Calculated properties

Formula & Space group & Method & E$_f$ [eV atom⁻¹] \\
\hline
orthorhombic UPt$_2$Ga & Pnma, no. 62 & r²SCAN & -0.87 \\
orthorhombic BaNd$_2$NiO$_5$ & Immm, no. 71 & r²SCAN & -2.94 \\
monoclinic ScIn$_7$Si$_8$O$_{28}$ & C2, no. 5 & r²SCANh & -2.65 \\
cubic (NH$_4$)$_8$Sn(TeBr$_6$)$_3$Br$_6$ & Pm-3m, no. 221 & HSE06+D3 & -0.58 \\
monoclinic BaSc$_2$F$_8$ & C2/m, no. 12 & r²SCAN & -4.25 \\
triclinic CuAl$_{15}$Sn$_8$O$_{32}$ & P1, no. 1 & r²SCAN & -2.55 \\
SrRuO3 & Pnma & r²SCAN & -2.05 \\
antiperovskite Mn3InN & Pm-3m & r²SCAN & -0.34 \\
orthorhombic Na$_2$MgBr$_4$ & Pbam, no. 55 & r²SCAN+rVV10 & -1.74 \\
alpha′-Ag$_3$In & - & r²SCAN & -0.04 \\
orthorhombic Sc$_3$NiSi$_3$ & Pnma, no. 62 & r²SCAN & -0.87 \\
monoclinic ZrGeTe$_3$ & C2/m, no. 12 & r²SCAN+rVV10 & -0.57 \\
tetragonal manganese monogermanide (MnGe) & P4/mmm, no. 123 & r²SCAN & -0.03 \\
La2Mn6Rh7TiO24 & P1 & HSE & -1.80 \\
tetragonal Hf$_3$Tc$_2$Au & P4/mmm, no. 123 & r²SCAN & -0.60 \\
rhombohedral Li$_4$Hf$_2$Si$_3$O$_{12}$ & R-3c, no. 167 & r²SCAN & -3.00 \\